First-principles data

N at the coincidence interface of W(001) with TiN(001) (one solute atom per 0.80 nm², matched at 8:9 surface cells, rotated by 45°, TiN strained by -0.2% and -0.2%) was studied in DFT (r2SCAN) (remark: not checked against measurements; an idealized interface, with no sites tried inside the TiN), where its free-surface segregation energy from an interstitial site in bulk W (negative if bound) (solute on the TiN fracture surface) equals -0.34 eV.
Within DFT (r2SCAN), B at the Σ5 (310)[001] symmetric tilt grain boundary in bcc W (one solute atom per 0.79 nm²) (remark: not checked against measurements) is found to have a free-surface segregation energy from an interstitial site in bulk W (negative if bound) (solute at its most stable site on either fracture surface) of -3.87 eV.